Calculated properties

θ-Al2O3 in C2/m, vacancy of O next to a vacancy of O, charge +1, spin 1/2, on the O site with 3 Al at a mean 1.83 Å and the O site with 3 Al at a mean 1.79 Å, about C1 symmetry, nucleus: Al with 2 O at 1.78 to 1.81 Å, with the most spin; r2SCAN on HSE06 geometries (remark: this charge is never the stable one; the isotropic part lacks core polarization); ²⁷Al isotropic hyperfine coupling constant 7.17 MHz; b(²⁷Al) = (A∥ − A_iso)/2 27.4 MHz
wurtzite AlN, carbon–sulfur complex (CN–SN), charge +1, spin 1/2, about Cs symmetry, nucleus: Al with 2 N at 1.84 Å, 1 C at 1.94 Å and 1 S at 2.30 Å, 1.94 Å from the atom with the most spin; HSE06 (remark: the isotropic part lacks core polarization); ²⁷Al isotropic hyperfine coupling constant 38.8 MHz; b(²⁷Al) = (A∥ − A_iso)/2 9.21 MHz